DFT results

rhombohedral C$_{6}$H$_{18}$Cr$_{2}$N$_{12}$ (R$\bar{3}$), P = 1 GPa
functional: r²SCAN+rVV10
unit cell dimension a: 10.90 Å
lattice parameter c: 10.57 Å
crystallographic density D$_{x}$: 1.661 g/cm^3
average nearest-neighbor distance: 1.120 Å
shortest center-to-vertex distance in the Cr coordination polyhedron: 2.036 Å
first-shell Cr bond distance (max.): 2.079 Å